FeNi$_5$Te$_6$ in R$\bar{3}$
functional: PBEsol
formation energy referenced to the P63/mmc phases of FeTe and NiTe: 4.697 meV atom⁻¹
VRH Poisson's ratio: 0.338
longitudinal sound speed in the polycrystalline material: 4.391 km s⁻¹
v$_t$ (polycrystal): 2.174 km s⁻¹
Θ$_D$ (elastic): 279.8 K